Calculated properties

With the study of doping limits (r²SCAN+rVV10, against HSE06's band edges), we obtain for HgZn2Te3 (Imm2) a p-type doping limit above the VBM of -0.42 eV and an n-type doping limit below the CBM of 0.316 eV.

With the study of doping limits (r²SCAN+rVV10, against HSE06's band edges), we obtain for Ba₂La₂Se₅ (Cmcm, No. 63) a p-type doping limit above the VBM of 1.11 eV and an n-type doping limit below the CBM of -0.651 eV.

With the study of doping limits (r²SCAN, against HSE06's band edges), we obtain for cubic SeZn a p-type doping limit above the VBM of -0.47 eV, an n-type doping limit below the CBM of -0.15 eV and a larger of the n-type and p-type doping limits of -0.15 eV.

With the study of doping limits (r²SCAN, against HSE06's band edges), we obtain for lithium niobate-type GeMgO₃ a p-type doping limit above the VBM of 2.23 eV and an n-type doping limit below the CBM of 0.42 eV.

With the study of doping limits (r²SCAN, against HSE06's band edges), we obtain for AsBiCd₂O₆ (Cmc2₁, No. 36) a p-type doping limit above the VBM of 1.28 eV.

With the study of doping limits (r²SCAN, against HSE06's band edges), we obtain for Ag₂GeMgTe₄ (I-4, No. 82) a p-type doping limit above the VBM of 0.09 eV and an n-type doping limit below the CBM of 0.437 eV.

With the study of doping limits (r²SCAN, against HSE06's band edges), we obtain for O₆SbTaTi (Cc, No. 9) a p-type doping limit above the VBM of 2.02 eV and an n-type doping limit below the CBM of 1.12 eV.

Calculations on BeHg₂Te₃ (Cc, No. 9) with the study of doping limits (r²SCAN+rVV10, against HSE06's band edges) yield a p-type doping limit above the VBM of -0.44 eV and an n-type doping limit below the CBM of 0.321 eV.

Calculations on chalcopyrite P₂SiZn with the study of doping limits (r²SCAN, against HSE06's band edges) yield a p-type doping limit above the VBM of -0.08 eV, an n-type doping limit below the CBM of -0.07 eV and a lower of the two doping limits, each measured into the gap from its band edge of -0.08 eV.

With the study of doping limits (r²SCAN+rVV10, against HSE06's band edges), we obtain for Bi₃SbTe₆ (P2₁/m, No. 11) a p-type doping limit above the VBM of 0.12 eV.

Calculations on GaGeInS (I2₁2₁2₁, No. 24) with the study of doping limits (r²SCAN, against HSE06's band edges) yield a p-type doping limit above the VBM of 0.26 eV and an n-type doping limit below the CBM of -0.36 eV.

Calculations on Ga4SnSb2Se (I-4) with the study of doping limits (r²SCAN, against HSE06's band edges) yield a p-type doping limit above the VBM of 0.23 eV and an n-type doping limit below the CBM of 0.307 eV.

With the study of doping limits (r²SCAN, against HSE06's band edges), we obtain for MgS₂Zn (Pna2₁, No. 33) a p-type doping limit above the VBM of 0.12 eV, an n-type doping limit below the CBM of 0.27 eV and a lower of the two doping limits, each measured into the gap from its band edge of 0.12 eV.

Calculations on dmitryivanovite (Al₂CaO₄) with the study of doping limits (r²SCAN, against HSE06's band edges) yield a p-type doping limit above the VBM of 1.58 eV and an n-type doping limit below the CBM of 0.08 eV.

With the study of doping limits (r²SCAN+rVV10, against HSE06's band edges), we obtain for In₂Se₄Te (I4/m, No. 87) a p-type doping limit above the VBM of 0.54 eV and a larger of the n-type and p-type doping limits of 0.54 eV.

Calculations on Ba₂GaTe₄ (P2₁/c, No. 14) with the study of doping limits (r²SCAN+rVV10, against HSE06's band edges) yield a p-type doping limit above the VBM of 0.29 eV.

With the study of doping limits (r²SCAN, against HSE06's band edges), we obtain for CdInSbTe (Pmm2) a p-type doping limit above the VBM of 0.09 eV.

Calculations on GeS₄Sb₂ (R3m, No. 160) with the study of doping limits (r²SCAN+rVV10, against HSE06's band edges) yield a p-type doping limit above the VBM of 0.44 eV.

Calculations on CaGeO₃ (P-1, No. 2) with the study of doping limits (r²SCAN, against HSE06's band edges) yield a p-type doping limit above the VBM of 1.74 eV.

Calculations on Cu2ZnSiSeS3 (P1) with the study of doping limits (r²SCAN, against HSE06's band edges) yield a p-type doping limit above the VBM of 0.33 eV, an n-type doping limit below the CBM of 1.62 eV and a lower of the two doping limits, each measured into the gap from its band edge of 0.33 eV.

Calculations on In₂O₆SnZn (Ibca, No. 73) with the study of doping limits (r²SCAN+rVV10, against HSE06's band edges) yield a p-type doping limit above the VBM of 1.91 eV and an n-type doping limit below the CBM of -0.767 eV.

Calculations on Ga₂O₄Sn (Ama2, No. 40) with the study of doping limits (r²SCAN, against HSE06's band edges) yield a p-type doping limit above the VBM of 1.07 eV.

With the study of doping limits (r²SCAN+rVV10, against HSE06's band edges), we obtain for KTlS3 (Cmc21) a p-type doping limit above the VBM of -0.36 eV.

With the study of doping limits (r²SCAN, against HSE06's band edges), we obtain for AlAsSeZn (R3m, No. 160) a p-type doping limit above the VBM of 0.37 eV.